DFT results

GGA-PBEsol run on HgCdTe2 [Pmc21, orthorhombic] finished: volume = 34.4 Å³ per atom
rMS-RPBEl run on Ti4N3 [Cmmm, orthorhombic] finished: volume = 10.9 Å³ per atom
PBEsol+D4 run on NaHF [C2/m, monoclinic] finished: volume = 12.3 Å³ per atom
DFT-LDA run on Ti3Mo3IrAl [R3, rhombohedral] finished: density of states within about 0.2 eV of the Fermi level = 0.747 states/eV per atom
PET-MAD-S 1.6 (machine-learned potential) run on Mg2GeSe4 [Fd-3m, cubic], under 1.5 GPa pressure finished: volume = 22.5 Å³ per atom
PET-OMat-S (machine-learned potential) run on NaAgGa2Te4 [I-4], -1.5% biaxial strain in the (001) plane (remark: without LO-TO splitting) finished: top optical phonon = 195 cm⁻¹
GGA-PBEsol run on Pd3CuAg2O6 [P2/m, monoclinic], with the lattice vectors of Pd3Ag2AuO6 (remark: without LO-TO splitting) finished: top optical phonon = 560 cm⁻¹
GGA-PBEsol run on Au2Cu3 [I4/mmm, tetragonal], under 6 GPa pressure finished: theoretical band gap = 0.00 eV
HSE06 hybrid DFT run on In2Ga5AlP8 [P3m1] finished: theoretical smallest direct gap = 1.565 eV, hole mass (harmonic mean over directions) = 0.366 m_e
r2SCAN+D3(BJ) run on LaFClI [R3m], -1.5% biaxial strain in the (0001) plane finished: theoretical smallest direct gap = 3.227 eV
GGA-PBEsol run on BaMgBO3F [P-6, hexagonal] finished: energy of formation = -3.01 eV per atom
SCAN+rVV10 run on Ti3Fe [Immm, orthorhombic] finished: energy of formation = -0.16 eV per atom